LAK ΔSCF on r2SCAN geometries run on a-GaZnO (Ga:Zn = 5:1), Zn atom (with a share of the trapped electrons; neighbours O at 2.05, 2.08 and 2.13 Å; nearest metal Ga at 2.60 Å; 1.84 Å from the defect) at an O vacancy (charge 0; the missing O was bonded to 2 Ga and 1 Zn; nearest metals Ga at 1.3 Å, Zn at 1.8 Å, Ga at 2.4 Å, Ga at 2.9 Å and Zn at 3.5 Å) (remark: not checked against measurements; a learned potential made the glass) finished: ΔBE(Zn 2p) relative to the Zn mean in the defect-free film = -0.19 eV
r2SCAN+rVV10//rev-vdW-DF2 run on CH3O overlayer on CoSi2(110) with both Co and Si exposed, 1.21 nm² cell (remark: not checked against measurements) finished: ΔE_f per adsorbate at θ = 0.8 nm⁻² (ref. CH4(g), H2O(g), H2(g)) = -0.16 eV, ΔE_f per adsorbate at θ = 3.3 nm⁻² (ref. CH4(g), H2O(g), H2(g)) = -0.09 eV, ΔE_f per adsorbate at θ = 4.9 nm⁻² (ref. CH4(g), H2O(g), H2(g)) = 0.04 eV, ΔE_f per adsorbate at θ = 6.6 nm⁻² (ref. CH4(g), H2O(g), H2(g)) = 0.11 eV, ΔE_f per adsorbate at θ = 8.2 nm⁻² (ref. CH4(g), H2O(g), H2(g)) = 0.25 eV, ΔE_f per adsorbate at θ = 9.9 nm⁻² (ref. CH4(g), H2O(g), H2(g)) = 0.48 eV
HSE06 run on diamond cubic silicon (Fd-3m), S–Ga defect pair (S_Si–Ga_Si), net spin 0 μB at charge +1 and 1 μB at charge 0 (remark: such energies were too low in their lab check) finished: vertical transition energy for radiative electron capture, initial charge state +1 = 0.13 eV, E_opt (vertical), electron photoionization to the conduction band from charge 0 = 0.21 eV, vertical optical emission energy, defect to valence band, charge 0 before capture = 0.93 eV, vertical absorption energy for exciting a valence band electron to the defect at charge +1 = 1.01 eV
ωB97M-V/SMD//B3LYP-D4 with no outer waters run on aqueous [As(H2PO4)2(OH)4]⁻ ion, octahedral, singlet, ligand bound by 2 phosphoryl O, protonated at phosphoryl O ×4; ligand, in any protonation state: phosphate finished: IAO net charge q(As) = 2.11 e, mean IAO partial charge per coordinated H2PO4 = -0.69 e, mean IAO partial charge on the OH ligands = -0.43 e, charge of the most positive hydrogen atom in the intrinsic atomic orbital basis = 0.443 e
transition-state theory on HSE06-D3(BJ)//r2SCAN+rVV10 run on adatom-reconstructed clean Ge(111)-2×2, reaction SiCl4(g) → SiCl3* + Cl* (dissociative adsorption; SiCl3 goes to the Ge rest atom and Cl to the Ge adatom) at an adatom and the nearest rest atom (bare Ge and bare Ge), 1.66 nm² cell (remark: r2SCAN+rVV10 missed its lab check on barriers) finished: log10 r (r in s⁻¹ per free site), from the gas phase at 1 Torr and 300 °C = 1.7, log10 r (r in s⁻¹ per free site), from the gas phase at 1 Torr and 400 °C = 1.7, log10 r (r in s⁻¹ per free site), from the gas phase at 1 Torr and 500 °C = 1.6, log10(k/s⁻¹) from the adsorbed state at 300 °C = 7.1, log10(k/s⁻¹) from the adsorbed state at 400 °C = 7.8, log10(k/s⁻¹) from the adsorbed state at 500 °C = 8.3
ωB97M-V/C-PCM//B3LYP-D4 run on Si-N cleavage reaction in silicon nitride wet etching by aqueous HF2⁻ (model cluster SiF3-NHSiH3), 2 further explicit waters, etchant at 1 mol/L, associative path (remark: this method missed its lab check) finished: Gibbs free energy of association of the separated reactants into the reactant complex at 25 °C = 22.8 kJ/mol, ΔG‡(TS1) vs. separated reactants (Si–F formation + H transfer, 25 °C) = 23.6 kJ/mol, Gibbs free energy of the first intermediate (adduct) relative to the separated reactants at 25 °C = -22.1 kJ/mol, second-intermediate free energy referenced to the free reactants (adduct, 25 °C) = -2.3 kJ/mol, Gibbs free energy of the third intermediate (adduct) relative to the separated reactants at 25 °C = -57.9 kJ/mol, free energy of the Si–N bond-breaking transition state TS4 relative to the isolated reactants at 25 °C = -31.5 kJ/mol
PBE0-D3(BJ) on r2SCAN+rVV10 geometries run on amorphous Hf2Si2O5N2 network, reaction Hf-N + H2 → Hf-H + H-N of one molecule with one Hf-N bond, lowest found in a search over such bonds (remark: the same calculation in r2SCAN+rVV10 missed its lab check on reaction energies; a learned potential made the glass; the search is unsure in glasses with a metal; the attacked bond doesn't fully break) finished: energy of the product minus that of the free molecule plus the empty glass = -0.71 eV
r2SCAN molecular dynamics run on GaN(0001), with three F for every four top Ga atoms, recoil ejection of Ga from the surface, kick along the outward normal to the Ga atom, which has 3 Ga-N and 2 Ga-F bonds to the surface and lies 1.78 Å below the highest atom, 1.05 nm² cell at 0 K, one trajectory after a recoil of 15.05 eV finished: rise in potential energy 8.36 fs into the simulation = 1.22 eV, rise in potential energy 17.52 fs into the simulation = 3.76 eV, rise in potential energy 26.14 fs into the simulation = 5.29 eV, rise in potential energy 37.35 fs into the simulation = 6.03 eV, rise in potential energy 49.13 fs into the simulation = 6.44 eV, rise in potential energy 59.23 fs into the simulation = 7.49 eV